Calculated properties

RPBE//rev-vdW-DF2 run on Ni(PF3)4 on the Al/Ni-terminated (110) surface of NiAl at an initial H coverage of 11.0 atoms nm⁻², periodic surface cell of 1.64 square nanometres (remark: the same calculation in rev-vdW-DF2 missed its lab check on clean surfaces) finished: adsorption energy E_ads (negative = bound) = 0.25 eV, ΔΔE_ads vs. clean surface (positive = weaker binding) = 0.07 eV
HSE run on h-BN, B_N-Al_B pair, at the measured lattice, charge -1, spin 1/2, about Cs symmetry, nucleus: N with 3 B at 1.46 to 1.59 Å and 1 Al at 2.05 Å, 2.86 Å from the atom with the most spin finished: ¹⁴N isotropic hyperfine coupling constant = 2.11 MHz, ¹⁴N anisotropic hyperfine constant b (A∥ = a + 2b) = 0.36 MHz, ¹⁴N NQCC = -0.46 MHz, quadrupole asymmetry parameter = 0.00, spin density integrated over the atom's Voronoi cell = 0.004 electrons, s-projected spin magnetization within the atom's PAW sphere = 0.001 electrons
HSE06 + transition-state theory with a kT/h prefactor run on SiO2/Si0.75Ge0.25(001) strained to Si, Si dangling bond (backed by two Si and one Ge, a model of the Pb1 centre) near the interface, 1.0 Å into the Si0.75Ge0.25 from interface 1, total charge 0, reaction: Si-H + HCl → Si-Cl + H2 (remark: one path at one site in one model; not checked against measurements) finished: log10(k_forward [s⁻¹]), ZPE included, at 125 °C = -1.5, log10(k_forward [s⁻¹]), ZPE included, at 400 °C = 4.6, log10(k_reverse [s⁻¹]) at 125 °C, incl. ZPE = 1.6, log10(k_reverse [s⁻¹]) at 400 °C, incl. ZPE = 6.5
r2SCAN with HSE06 band edges run on zinc-blende GaP in F-43m, Au on Ga's site (remark: spin-orbit coupling matters here, and is left out; less sure for a partly filled d or f shell) finished: acceptor ionization energy (0/−) = 0.70 eV, charge-state transition level (0/−) under the CBM = 1.56 eV, charge-state transition level (−/2−) referenced to the VBM = 1.24 eV, charge-state transition level (−/2−) under the CBM = 1.02 eV
r²SCAN run on amorphous oxide with a metal composition of In:Ga:Zn = 2:3:1, O atom (bonded to 3 In and 1 Ga; 2.87 Å from the defect) at an O vacancy (charge +2; the missing O was bonded to 1 In and 2 Ga; nearest metals Ga at 2.4 Å, In at 2.5 Å, Ga at 3.4 Å, In at 3.4 Å and Ga at 3.4 Å) (remark: such values missed their lab check; a learned potential made the glass; includes a lasting rearrangement of the glass) finished: electric quadrupole coupling constant C_Q of the O-17 nucleus = 3.56 MHz, η (EFG) = 0.64
HSE06-D3(BJ) on r2SCAN+rVV10 geometries run on antiparallel bilayer of CdI2-type ZnBr2 on ZrS2 in AbC CbA stacking, stacking written from the bottom layer up, anion sites capitalized, lattice mismatch fully accommodated by strain (remark: not checked against measurements) finished: ΔV (top vacuum − bottom vacuum) = 64.6 mV
r²SCAN run on an O vacancy near the interface of GeO2 on Ge(001), 0.4 Å into the amorphous GeO2 from interface 1, at a site bonded to 2 Ge (remark: one site in one model; shallow levels aren't counted) finished: defect charge stable across the Ge bandgap = 0.00 e
HISS run on niobium on the hafnium site near the interface of a-HfO2 on a-SiO2, a-HfO2 side, 0.2 Å from interface 2, site with 7 O nearest neighbors (remark: one site in one model; not converged with the cell's size; the same calculation in HSE06 missed its lab check) finished: effective electron correlation energy, U_eff, of the defect in charge state 0 = 1.33 eV, effective electron correlation energy, U_eff, of the defect in charge state -1 = 0.52 eV
ωB97M-V/SMD//B3LYP-D4 run on Si–Ge bond oxidation in Si(GeH3)(OH)2-GeH3 (SiGe model cluster) by aqueous HO2⁻, stepwise oxidative pathway, 1 M etchant, 6 added explicit waters (remark: this method missed its lab check) finished: electronic energy of the pre-reaction complex with respect to the separated reactants = -88.5 kJ mol⁻¹, electronic energy change from the separated reactants to the first transition state (forming the Si-O bond) = -49.7 kJ mol⁻¹, electronic energy of INT (adduct) relative to infinitely separated reactants = -79.0 kJ mol⁻¹, electronic energy of the second transition state relative to the separated reactants, Ge-O forms, Si-Ge breaks, O-O breaks and H transfer = -44.3 kJ mol⁻¹, electronic energy ΔE of the product complex referenced to the free reactants = -548.1 kJ mol⁻¹
ωB97M(2) with measured sublimation enthalpies run on reaction Ru(PhEt)(chd)(g) + 35/4 O2(g) → Ru(s) + C6H6(g) + 8 CO2(g) + 9/2 H2(g) + 3/2 H2O(g), PhEt: ethylbenzene, chd: 1,3-cyclohexadiene (remark: the same calculation in ωB97M-V missed its lab check) finished: ΔrH(298 K) = -36.40 eV
r²SCAN run on Mn diffusion along the coincidence interface of Cu(111) with C-terminated 3C-SiC(-1-1-1), 13:9 coincidence cell, rotation angle 13.9°, SiC strained by -1.4% and -1.4% (remark: this method missed its lab check; an idealized interface) finished: vacancy-mediated migration barrier of substitutional Mn on Cu sites along [-101], as an Mn–vacancy pair = 0.81 eV, vacancy-mediated migration barrier of substitutional Mn on Cu sites along [1-21], as an Mn–vacancy pair = 0.81 eV
r2SCAN molecular dynamics run on fluorinated monoclinic HfO2(-111) at a coverage of 18.3 F nm⁻², one impact of a neutral 25 eV F atom, perpendicular incidence, target point 0.1 Å from the highest Hf, line 0.54 Å from F lying 1.8 Å above the top and 0.10 Å from Hf lying at the top, substrate at 0 K (remark: not checked against measurements; one trajectory, not a mean) finished: relaxed retained-F depth below the host's top atom, negative above it = -1.5 angstrom, post-relaxation number of broken bonds between the remaining slab atoms = 1, number of new bonds in the slab between the atoms that remain, after relaxing = 1